{"compound": "bismuth iron aluminum oxide (Bi2FeAlO6)", "space_group": "Pmm2, No. 25", "system": "biaxial ε∥ = +2%, (001) plane", "method": "HSE06", "remark": "not the ground state", "maximum site-projected spin moment [Bohr magnetons]": 4.154}
{"compound": "tungsten molybdenum rhenium selenide (W2MoReSe8)", "space_group": "P3m1, No. 156", "method": "PBE+D3(BJ)", "net magnetic moment μ [μB per atom]": 0.0}